| Formula | Case | Theory | Remark | Result |
|---|---|---|---|---|
| BAs (F-43m) with Zn on 6.25% of the B sites (2.3×10²¹ cm⁻³) | periodic array of neutral dopants, at the undoped r2SCAN lattice, no spin-orbit coupling | DFT-r2SCAN | not checked against measurements; the mass is rough, as the band is strongly mixed | band velocity at the Fermi surface normalized to the undoped band's (corrected for the dopant array's band folding) 0.96 |
| GaN (P63mc) with Sc on 6.25% of the Ga sites (2.7×10²¹ cm⁻³) | periodic array of neutral dopants, at the undoped r2SCAN lattice, no spin-orbit coupling | DFT-r2SCAN | not checked against measurements | ratio of doped to pristine conduction band velocity where EF would lie with one electron per dopant, corrected for the array's zone folding 0.97; retained spectral weight (unfolded conduction band, at the level for 1 electron/dopant) 90 %; contribution of scandium orbitals to the conduction band at the hypothetical Fermi surface for one electron per dopant 4.0 %; contribution of the replaced host atom to the conduction band before doping, at the Fermi level for one electron per dopant 2.2 % |
| In2O3:Br (Ia-3, 4.17% of O sites, [Br] = 1.9×10²¹ cm⁻³) | neutral dopants in a periodic supercell, undoped r2SCAN lattice parameters, without SOC | LAK on r2SCAN geometries | not checked against measurements | band velocity at the Fermi surface normalized to the undoped band's (corrected for the dopant array's band folding) 0.99; spectral weight of the band crossing EF after unfolding 93 %; projection of the band onto Br atoms at the Fermi surface 2.1 %; projected weight of the undoped band on the atom to be replaced, at the Fermi surface 1.9 % |
| Ge-site-doped SiGe (F-43m) with 7.3×10²⁰ O atoms per cm³ (3.12% of that sublattice) | ordered alloy, periodic array of neutral dopants, at the undoped r2SCAN lattice, site symmetry mm2, no spin-orbit coupling | TASK on r2SCAN geometries | not checked against measurements | ratio of doped to pristine conduction band velocity where EF would lie with one electron per dopant, corrected for the array's zone folding 0.93; retained spectral weight (unfolded conduction band, at the level for 1 electron/dopant) 67 %; contribution of oxygen orbitals to the conduction band at the hypothetical Fermi surface for one electron per dopant 1.9 %; contribution of the replaced host atom to the conduction band before doping, at the Fermi level for one electron per dopant 1.6 % |
| InAs (F-43m) with Sb on 6.25% of the As sites (1.1×10²¹ cm⁻³) | periodic array of neutral dopants, at the undoped r2SCAN+rVV10 lattice, no spin-orbit coupling | DFT-r2SCAN | not checked against measurements | ratio of doped to pristine conduction band velocity where EF would lie with one electron per dopant, corrected for the array's zone folding 1; retained spectral weight (unfolded conduction band, at the level for 1 electron/dopant) 96 %; contribution of antimony orbitals to the conduction band at the hypothetical Fermi surface for one electron per dopant 2.6 %; contribution of the replaced host atom to the conduction band before doping, at the Fermi level for one electron per dopant 2.8 % |
| Sb_Ga-doped α-Ga2O3 (R-3c) at 6.25% Ga-site occupancy (2.6×10^21 cm^-3) | neutral dopants in a periodic supercell, undoped r2SCAN lattice parameters, without SOC | LAK on r2SCAN geometries | not checked against measurements | ratio of doped to pristine conduction band velocity where EF would lie with one electron per dopant, corrected for the array's zone folding 0.91; retained spectral weight (unfolded conduction band, at the level for 1 electron/dopant) 70 %; contribution of antimony orbitals to the conduction band at the hypothetical Fermi surface for one electron per dopant 11 %; contribution of the replaced host atom to the conduction band before doping, at the Fermi level for one electron per dopant 3.3 % |
| P-site-doped AlP (F-43m) with 3.8×10²⁰ S atoms per cm³ (1.56% of that sublattice) | neutral dopants in a periodic supercell, undoped r2SCAN lattice parameters, without SOC | HSE06 on r2SCAN geometries | not checked against measurements | band velocity at the Fermi surface normalized to the undoped band's (corrected for the dopant array's band folding) 1.01; spectral weight of the band crossing EF after unfolding 95 %; projection of the band onto S atoms at the Fermi surface 1.8 %; projected weight of the undoped band on the atom to be replaced, at the Fermi surface 0.7 % |
| rhombohedral (R3m) InGaZnO4 in which 6.25% of the Zn is replaced by Ta ([Ta] = 7.7×10²⁰ cm⁻³) | crystal with separate Ga and Zn layers, neutral dopants in a periodic supercell, undoped r2SCAN lattice parameters, Cs site symmetry, without SOC | DFT-r2SCAN | not checked against measurements | band velocity at the Fermi surface normalized to the undoped band's (corrected for the dopant array's band folding) 0.97; spectral weight of the band crossing EF after unfolding 94 %; projection of the band onto Ta atoms at the Fermi surface 1.7 %; projected weight of the undoped band on the atom to be replaced, at the Fermi surface 0.5 % |
| Cd-site-doped CdTe (F-43m) with 9.0×10²⁰ Cu atoms per cm³ (6.25% of that sublattice) | ordered neutral dopants, r2SCAN+rVV10 lattice parameters of the pristine host, spin-orbit coupling neglected | HSE06 on r2SCAN geometries | not checked against measurements | band velocity at the Fermi surface normalized to the undoped band's (corrected for the dopant array's band folding) 1; spectral weight of the band crossing EF after unfolding 78 %; projection of the band onto Cu atoms at the Fermi surface 11 %; projected weight of the undoped band on the atom to be replaced, at the Fermi surface 1.0 % |
| 2H-CdS (P6₃mc) doped with Ga at 6.25% of the Cd sites (1.2×10²¹ Ga per cm³) | ordered neutral dopants, r2SCAN+rVV10 lattice parameters of the pristine host, spin-orbit coupling neglected | HSE06 on r2SCAN geometries | not checked against measurements | band velocity at the Fermi surface normalized to the undoped band's (corrected for the dopant array's band folding) 1.05; spectral weight of the band crossing EF after unfolding 71 %; projection of the band onto Ga atoms at the Fermi surface 18 %; projected weight of the undoped band on the atom to be replaced, at the Fermi surface 2.9 % |
| GaN (P63mc) with Cl on 1.39% of the N sites (6.1×10²⁰ cm⁻³) | periodic array of neutral dopants, at the undoped r2SCAN lattice, no spin-orbit coupling | LAK on r2SCAN geometries | not checked against measurements | band velocity at the Fermi surface normalized to the undoped band's (corrected for the dopant array's band folding) 0.99; spectral weight of the band crossing EF after unfolding 93 %; projection of the band onto Cl atoms at the Fermi surface 0.4 %; projected weight of the undoped band on the atom to be replaced, at the Fermi surface 0.9 % |
| MgZnO2:Sn (Pmc2₁, No. 26) with Sn substituting for 3.12% of the Mg (6.6×10²⁰ cm⁻³) | chemically ordered alloy, periodic neutral impurities, r2SCAN lattice of the undoped host, spin-orbit coupling neglected | TASK on r2SCAN geometries | not checked against measurements | ratio of doped to pristine conduction band velocity where EF would lie with one electron per dopant, corrected for the array's zone folding 0.90; retained spectral weight (unfolded conduction band, at the level for 1 electron/dopant) 85 %; contribution of tin orbitals to the conduction band at the hypothetical Fermi surface for one electron per dopant 3.3 %; contribution of the replaced host atom to the conduction band before doping, at the Fermi level for one electron per dopant 0.3 % |
| 4H-SiC (space group P6₃mc) in which Zn replaces 2.78% of the C atoms (1.3×10²¹ cm⁻³) | charge-neutral periodic doping, hexagonal site bonded to 4 silicon atoms, cell fixed to the undoped r2SCAN lattice, dopant site symmetry 3m, no spin-orbit interaction | HSE06 on r2SCAN geometries | not checked against measurements; another form is close in energy, and other methods may prefer it | doped-to-pristine valence band velocity ratio with band folding removed, at the level reached by one hole per dopant 0.93; surviving spectral weight of the unfolded band (VB, at the energy for 1 hole/dopant) 77 %; Zn share of the valence band at the Fermi level for one hole per dopant 0.3 %; undoped valence-band weight on the to-be-substituted atom at EF for a hole density equal to the dopant density 2.1 % |
| InGaZnO4 (R3m) with Sc on 11.1% of the Ga sites (1.4×10²¹ cm⁻³) | crystal with Ga and Zn in separate layers, periodic array of neutral dopants, at the undoped r2SCAN lattice, no spin-orbit coupling | HSE06 on r2SCAN geometries | not checked against measurements | ratio of doped to pristine conduction band velocity where EF would lie with one electron per dopant, corrected for the array's zone folding 0.99; retained spectral weight (unfolded conduction band, at the level for 1 electron/dopant) 97 %; contribution of scandium orbitals to the conduction band at the hypothetical Fermi surface for one electron per dopant 0.8 %; contribution of the replaced host atom to the conduction band before doping, at the Fermi level for one electron per dopant 1.8 % |
| GaP (F-43m) with Cd on 6.25% of the Ga sites (1.5×10²¹ cm⁻³) | periodic array of neutral dopants, at the undoped r2SCAN lattice, no spin-orbit coupling | HSE06 on r2SCAN geometries | not checked against measurements | band velocity at the Fermi surface normalized to the undoped band's (corrected for the dopant array's band folding) 0.96; spectral weight of the band crossing EF after unfolding 75 %; projection of the band onto Cd atoms at the Fermi surface 6.0 %; projected weight of the undoped band on the atom to be replaced, at the Fermi surface 1.8 % |
| InP (F-43m) with Hg on 3.12% of the In sites (6.1×10²⁰ cm⁻³) | periodic array of neutral dopants, at the undoped r2SCAN+rVV10 lattice, no spin-orbit coupling | DFT-r2SCAN | not checked against measurements | band velocity at the Fermi surface normalized to the undoped band's (corrected for the dopant array's band folding) 0.99; spectral weight of the band crossing EF after unfolding 86 %; projection of the band onto Hg atoms at the Fermi surface 5.0 %; projected weight of the undoped band on the atom to be replaced, at the Fermi surface 0.8 % |
| InN (P63mc) with S on 1.39% of the N sites (4.5×10²⁰ cm⁻³) | periodic array of neutral dopants, at the undoped r2SCAN lattice, no spin-orbit coupling | DFT-r2SCAN | not checked against measurements | band velocity at the Fermi surface normalized to the undoped band's (corrected for the dopant array's band folding) 1; spectral weight of the band crossing EF after unfolding 99 %; projection of the band onto S atoms at the Fermi surface 0.5 %; projected weight of the undoped band on the atom to be replaced, at the Fermi surface 0.8 % |
| MgZnO2, Pmc2₁ phase, with 12.5% of Zn replaced by Si (2.6 × 10^21 cm^-3) | ordered alloy, neutral dopant supercell, cell not relaxed after doping (undoped r2SCAN lattice), m site, no spin-orbit | HSE06 on r2SCAN geometries | not checked against measurements; the host is distorted throughout the cell | ratio of doped to pristine conduction band velocity where EF would lie with one electron per dopant, corrected for the array's zone folding 0.76; retained spectral weight (unfolded conduction band, at the level for 1 electron/dopant) 64 %; contribution of silicon orbitals to the conduction band at the hypothetical Fermi surface for one electron per dopant 2.8 %; contribution of the replaced host atom to the conduction band before doping, at the Fermi level for one electron per dopant 3.9 % |
| GaAs (F-43m) with P on 1.56% of the As sites (3.4×10²⁰ cm⁻³) | periodic array of neutral dopants, at the undoped r2SCAN lattice, no spin-orbit coupling | LAK on r2SCAN geometries | not checked against measurements | ratio of doped to pristine conduction band velocity where EF would lie with one electron per dopant, corrected for the array's zone folding 1; retained spectral weight (unfolded conduction band, at the level for 1 electron/dopant) 100 %; contribution of phosphorus orbitals to the conduction band at the hypothetical Fermi surface for one electron per dopant 0.9 %; contribution of the replaced host atom to the conduction band before doping, at the Fermi level for one electron per dopant 0.6 % |
| Si3Ge (P-4m2) containing 1.5×10²¹ Pb atoms/cm³ in place of 4.17% of the Si atoms | ordered alloy host, neutral dopants in a periodic supercell, site with 2 Si and 2 Ge neighbors, lattice fixed at undoped r2SCAN values, C2v site, without spin-orbit coupling | HSE06 on r2SCAN geometries | not checked against measurements; another form is close in energy, and other methods may prefer it | ratio of doped to pristine conduction band velocity where EF would lie with one electron per dopant, corrected for the array's zone folding 1; retained spectral weight (unfolded conduction band, at the level for 1 electron/dopant) 95 %; contribution of lead orbitals to the conduction band at the hypothetical Fermi surface for one electron per dopant 4.6 %; contribution of the replaced host atom to the conduction band before doping, at the Fermi level for one electron per dopant 3.0 % |
| germanium-doped diamond (Fd-3m, 0.781% of C sites substituted, 1.4×10²¹ cm⁻³) | neutral dopants in a periodic supercell, undoped r2SCAN lattice parameters, without SOC | TASK on r2SCAN geometries | not checked against measurements | ratio of doped to pristine conduction band velocity where EF would lie with one electron per dopant, corrected for the array's zone folding 1; retained spectral weight (unfolded conduction band, at the level for 1 electron/dopant) 94 %; contribution of germanium orbitals to the conduction band at the hypothetical Fermi surface for one electron per dopant 1.2 %; contribution of the replaced host atom to the conduction band before doping, at the Fermi level for one electron per dopant 0.8 % |
| α-Ga2O3 (R-3c) with Si on 6.25% of the Ga sites (2.6×10²¹ cm⁻³) | periodic array of neutral dopants, at the undoped r2SCAN lattice, no spin-orbit coupling | TASK on r2SCAN geometries | not checked against measurements | band velocity at the Fermi surface normalized to the undoped band's (corrected for the dopant array's band folding) 0.98; spectral weight of the band crossing EF after unfolding 96 %; projection of the band onto Si atoms at the Fermi surface 1.2 %; projected weight of the undoped band on the atom to be replaced, at the Fermi surface 3.3 % |
| β-Ga2O3 (C2/m) with Pb on 8.33% of the Ga sites (3.2×10²¹ cm⁻³) | periodic array of neutral dopants, site beside 6 O, at the undoped r2SCAN lattice, site symmetry m, no spin-orbit coupling | TASK on r2SCAN geometries | not checked against measurements; its carriers are neither clearly free nor bound | ratio of doped to pristine conduction band velocity where EF would lie with one electron per dopant, corrected for the array's zone folding 0.92; retained spectral weight (unfolded conduction band, at the level for 1 electron/dopant) 72 %; contribution of lead orbitals to the conduction band at the hypothetical Fermi surface for one electron per dopant 4.3 %; contribution of the replaced host atom to the conduction band before doping, at the Fermi level for one electron per dopant 4.1 % |
| Te-doped 2H-MoSe2 (P63/mmc, 6.25% of Se sites substituted, 2.0×10²¹ cm⁻³) | layered bulk crystal, periodic neutral dopants, pristine r2SCAN+rVV10 cell, no SOC | r2SCAN on r2SCAN+rVV10 geometries | not checked against measurements | ratio of doped to pristine conduction band velocity where EF would lie with one electron per dopant, corrected for the array's zone folding 1.01; retained spectral weight (unfolded conduction band, at the level for 1 electron/dopant) 97 %; contribution of tellurium orbitals to the conduction band at the hypothetical Fermi surface for one electron per dopant 1.9 %; contribution of the replaced host atom to the conduction band before doping, at the Fermi level for one electron per dopant 1.0 % |